one Li atom on free-standing monolayer 1H-MoTe2 with one Te vacancy in the upper face, where it lands from above, in a periodic sheet of 62 atoms / r2SCAN+rVV10 / highest filled level relative to the vacuum (on the atom's side) -4.65 eV / lowest empty level relative to the vacuum (on the atom's side) -4.01 eV
amorphous SiO2 with 4.1 OH/nm², band of the Si-O stretch of OH bonded to Si (mixed with the bend of OH bonded to Si; motion of the slab's own bonds; the higher in wavenumber of 2 such; one mode per cell) at the reacting site after the step O-H* + HfCl4 → O-HfCl3* + HCl, lateral cell size 1.5 nm² / DFT-PBEsol (remark: one small patch, and a learned potential made the glass; the product may have lower forms) / mean length of the stretching bonds 1.599 Å
the reaction Ir(CH2CHCH2)2* + H* → Ir(CH2CHCH2)* + CH3CHCH2* on Ir(111) / rev-vdW-DF2 (remark: the barrier may be far too high, as the path may not begin at the reactant's lowest pose) / Ir-C distance in the transition state (breaking bond) 2.35 Å / C-H distance in the transition state (forming bond) 1.52 Å / magnitude of the transition state's imaginary frequency (rigid slab) 806 cm-1 / net Bader charge on the adsorbate in the transition state 0.11 e / zero-point correction to the forward barrier 0.01 eV
beta-trisilicon tetranitride (space group P6_3/m, hexagonal), P incorporated on the Si sublattice next to a N-site vacancy, charge -3, spin 1/2, on the N site with 3 Si at a mean 1.74 Å, about Cs symmetry, nucleus: N with 3 Si at 1.72 to 1.77 Å, 3.08 Å from the atom with the most spin, mean of 2 alike / DD-PBE0 on HSE06 geometries (remark: its atoms moved far from the named sites) / isotropic ¹⁴N hyperfine coupling a 15.0 MHz / axial ¹⁴N hyperfine coupling b (A∥ = a + 2b) 1.74 MHz / quadrupole coupling eQVzz/h of ¹⁴N -2.45 MHz / net spin on the atom (in its Voronoi cell) 0.039 electrons
B4 zinc(II) oxide, Be incorporated on the Zn sublattice, neutral charge state, defect density 1×10²⁰ cm⁻³ / HSE06 (partly with r2SCAN force constants) + T-matrix and Boltzmann transport (remark: the same calculation in r2SCAN missed its lab check; the longest shear waves are probably too slow) / mean phonon-defect scattering rate from the force-constant change alone (0.5 THz) 0.025 ns⁻¹ / mean phonon-defect scattering rate from the force-constant change alone (1 THz) 0.27 ns⁻¹
surface reaction cyclo[CH(SiH3)CHCHCHCH](ads) → cyclo[CH(SiH2)CHCHCHCH](ads) + H(ads) on MnP-type RhSi(011) (Si termination, b < a < c setting) / rev-vdW-DF2 (remark: this method missed its lab check; the barrier may be too low, as DFT didn't follow the whole path; it probably has a faster way to split) / energy of the transition state relative to the gas-phase reactant -1.72 eV
amorphous 4:2:3 indium-gallium-zinc oxide, Zn atom (neighbours O at 1.97, 1.98, 2.13 and 2.27 Å; nearest metal In at 3.04 Å; 2.03 Å from the defect) at an O vacancy (charge +1; the missing O was bonded to 3 In and 1 Zn; nearest metals Zn at 2.0 Å, In at 2.1 Å, In at 2.5 Å, In at 3.0 Å and Zn at 3.6 Å) / LAK on r2SCAN geometries (remark: a learned potential made the glass; it may ionize in a larger cell; this form is never the stable one in HSE06) / net s spin on the atom (in its PAW sphere) 0.024 electrons / net p spin on the atom (in its PAW sphere) 0.014 electrons / net d spin on the atom (in its PAW sphere) 0.003 electrons
cubic gallium(III) arsenide, Al interstitial / hybrid DFT (HSE06) (remark: a lower state may be missing; this method missed its lab check) / lowest stable charge 0.00 e
the gas-phase reaction SiMe3(StBu) → SiMe3(SH) + Me2C=CH2 / CCSD(T)//PBE0-D3(BJ) (remark: not checked against measurements) / activation enthalpy at 298 K (one step) 239.3 kJ/mol
adsorbed Ir monomer on compressively strained Cu(110) (1.5%, biaxial) / transition-state theory on PBEsol with r2SCAN+rVV10's prefactor (remark: not checked against measurements; the adatom is metastable, as it's lower once it enters or rearranges the surface; the prefactor is assumed, and may be tenfold off) / rate per path of exchange with a surface atom (25 °C) 1.3e+09 s⁻¹ / rate per path of exchange with a surface atom (100 °C) 6.6e+09 s⁻¹ / rate per path of exchange with a surface atom (250 °C) 4.2e+10 s⁻¹ / rate per path of exchange with a surface atom (400 °C) 1.2e+11 s⁻¹
AlO on Ru(0001) / optB88-vdW//rev-vdW-DF2 (remark: the same calculation in rev-vdW-DF2 missed its lab check) / formation energy (against Al(s), H2O(g) and H2(g)) -1.43 eV
otherwise H-terminated Si(001)-(2×1) with rebonded SB steps, reaction Si2Cl6(g) → Si2Cl5* + Cl* (dissociative adsorption) at two neighbouring rebonded atoms at a step's foot (bare Si and bare Si), 4.73 nm² slab cell / HSE06-D3(BJ)//r2SCAN+rVV10 (remark: not checked against measurements) / adsorption energy before reaction (negative if bound) -1.65 eV / reaction energy (from the separated reactants to the product) -3.21 eV
12.5 cation% Ge-substituted m-phase ZrO2 (P21/c) with sequential dopant filling of contiguous cation layers stacked along the a direction of the polar phase, Zr28Ge4O64 cell at its equilibrium lattice parameters / hybrid DFT (HSE06) (remark: not checked against measurements) / calculated band gap (counting any defect levels) 4.8 eV
a-Ga2O3, O atom (bonded to 3 Ga at 1.79 to 1.94 Å), quenched structure 1, no defects / HSE06 on r2SCAN geometries (remark: such values missed their lab check; a learned potential made the glass) / quadrupole coupling C_Q of ¹⁷O 5.22 MHz
Nb2C (space group P-3m1), r2SCAN structure / HSE06 + Boltzmann transport with a constant mean free path (remark: not checked against measurements; the lattice has imaginary phonons at 295 K in one or more functionals) / transverse orbital magnetoresistance Δρ/ρ (averaged over three axes, with field times mean free path at 100 T nm) 2.3 % / transverse orbital magnetoresistance Δρ/ρ (averaged over three axes, with field times mean free path at 1000 T nm) 84 % / longitudinal orbital magnetoresistance Δρ/ρ (averaged over three axes, with field times mean free path at 100 T nm) 1.6 % / longitudinal orbital magnetoresistance Δρ/ρ (averaged over three axes, with field times mean free path at 1000 T nm) 47 %
one Cr atom adsorbed on the Ta-terminated side of a clean θ-TaN(0001) slab / rev-vdW-DF2 (remark: the same calculation in r2SCAN+rVV10 missed its lab check on barriers) / hopping diffusion barrier in the easiest direction 0.119 eV
bare TiN(100), inhibitor layer of CF3COOH (bound by CF3COOH → C2O2F3* + ½ H2), 1.78 nm² cell / RPBE//r2SCAN+rVV10 (remark: r2SCAN+rVV10 missed its lab check on layers' densities and losses) / reaction energy per added molecule (from 3.9 to 4.5 per nm²) -1.14 eV / reaction energy per added molecule (from 4.5 to 5 per nm²) -0.81 eV / reaction energy per added molecule (from 5 to 5.6 per nm²) 0.20 eV / reaction energy per added molecule (from 5.6 to 6.2 per nm²) 4.54 eV
gaseous Ir(C5Me5)(C2H4)2, name: bis(ethylene)(pentamethylcyclopentadienyl)iridium / B2GP-PLYP-D3(BJ)//ωB97X-D3(BJ) (remark: not checked against measurements) / vertical ionization energy 6.92 eV / adiabatic ionization energy 6.47 eV
H-passivated Ge(100)-(2×1), each dimer atom bonded to one H, reaction Ge-H* + HfCl4 → Ge-HfCl3* + HCl (ligand exchange on a hydrogen-ended surface), 1.28 nm² slab cell / r2SCAN+rVV10 / length of the new Hf-Ge bond in the product 2.65 Å
amorphous oxide of In and Zn in the atomic ratio 1:3, O atom (neighbours Zn at 1.97 Å (which has 4 O), Zn at 2.00 Å (4 O), Zn at 2.05 Å (4 O), Zn at 2.16 Å (4 O); 1.97 Å from the defect) at an O vacancy (charge +2; the missing O was bonded to 2 In and 2 Zn; nearest metals Zn at 1.8 Å, Zn at 2.4 Å, In at 2.6 Å, Zn at 2.6 Å and In at 2.7 Å), convolved with a 1 eV broadening function, energies calibrated on the observed peak of ZnO / r2SCAN with half a core hole (remark: such values missed their lab check; a learned potential made the glass) / onset of the O K-edge absorption (where the cross-section reaches 0.25 Mb) 531.22 eV / centroid of the O K-edge absorption (over 528 to 548 eV) 538.54 eV / peak energy of the O K-edge absorption (1st of 4 peaks) 533.8 eV / peak energy of the O K-edge absorption (2nd of 4 peaks) 535.9 eV / peak energy of the O K-edge absorption (3rd of 4 peaks) 542.1 eV / peak energy of the O K-edge absorption (4th of 4 peaks) 546.2 eV
neutral complex [WO2(C3H3O4)2(H2O)] in water, distorted octahedral, singlet, ligand bound by 3 carboxyl O, protonated at carboxyl O ×2; ligand, in any protonation state: malonate / B3LYP-D4/C-PCM with no outer waters / shortest bond length from W to the ligand's carboxyl O 1.962 Å / longest bond length from W to the ligand's carboxyl O 2.247 Å / bond length from W to oxo 1.727 Å / bond length from W to water 2.317 Å
antipolar o-Hf0.5Zr0.5O2 (Pbca) with 6.25% Gd cation substitution compensated by 1.56% vacancies on the O sublattice, on a (001) polar-phase template at +1% epitaxial strain, in its own energetically favored orientation, one Hf15Zr15Gd2O63 quasirandom configuration / DFT-PBEsol (remark: not checked against measurements) / shortest edge of the pseudocubic cell 4.994 Å / middle edge of the pseudocubic cell 5.103 Å / longest edge of the pseudocubic cell 5.312 Å
WCl5 on a free-standing MoS2 monolayer, molecular adsorbate, areal density 0.72 nm⁻² / r2SCAN+rVV10 (remark: not checked against measurements) / adsorption energy (negative if bound) -0.47 eV
gaseous SnMe3(OH), name: hydroxotrimethyltin / ωB97M-V without VV10//ωB97X-D3(BJ) (remark: not checked against measurements) / mean static electronic polarizability 12.3 Å³